Calculated properties

According to r²SCAN, LaVMn2 (P4/nmm) (remark: the magnetic order is undecided) has a maximum on-site magnetic moment of 3.91 μB, a net magnetization of 0.11 T and an absolute value of the spin polarization at E_F of 26 %.